First-principles data

Task: estimate the r²SCAN result for ordered Sr$_{0.5}$Ca$_{0.5}$HfN$_{2}$ (No. 99) (+1.6% biaxial strain in the (001) plane).
Answer: lattice strain perpendicular to the (001) planes -1.387 %

Q: What does r²SCAN give for SrSeO$_{4}$ (No. 88) (-0.75% biaxial strain in the (001) plane)?
A: The lattice strain perpendicular to the (001) planes is 0.693 %.

Q: What does r²SCAN give for SrAl$_{2}$Te$_{4}$ (No. 97) (-0.75% biaxial strain in the (001) plane)?
A: The lattice strain perpendicular to the (001) planes is 0.309 %.

Q: What does r²SCAN give for SrNiSi (No. 129) (+0.5% biaxial strain in the (001) plane)?
A: The lattice strain perpendicular to the (001) planes is -0.466 %.

Q: What does r2SCAN+D3(BJ) give for BiSbOS$_{2}$ (No. 129) (+1.5% biaxial strain in the (001) plane)?
A: The lattice strain perpendicular to the (001) planes is -1.049 %.

Task: estimate the r²SCAN result for BaYF$_{5}$ (No. 123) (-1.5% biaxial strain in the (001) plane).
Answer: lattice strain perpendicular to the (001) planes 1.337 %

Q: What does HSE06 give for ZnIn$_{2}$Se$_{4}$ (No. 111) (-1% biaxial strain in the (001) plane)?
A: The lattice strain perpendicular to the (001) planes is 1.064 %.

Q: What does r²SCAN give for tetragonal YNbO4 (I41/a) (+1.6% biaxial strain in the (001) plane)?
A: The lattice strain perpendicular to the (001) planes is -0.993 %.

Task: estimate the r²SCAN result for LaSc$_{2}$Ga$_{3}$ (No. 123) (+1.6% biaxial strain in the (001) plane).
Answer: lattice strain perpendicular to the (001) planes -1.559 %

Q: What does r²SCAN give for ordered AlP$_{0.2}$Sb$_{0.8}$ (No. 82) (-1.2% biaxial strain in the (001) plane)?
A: The lattice strain perpendicular to the (001) planes is 1.126 %.

Q: What does r²SCAN give for kesterite-type Cu$_{2}$ZnSnSe$_{4}$ (-2% biaxial strain in the (001) plane)?
A: The lattice strain perpendicular to the (001) planes is 2.432 %.

Task: estimate the r²SCAN result for PdAuZn (No. 107) (+2.25% biaxial strain in the (001) plane).
Answer: lattice strain perpendicular to the (001) planes -4.130 %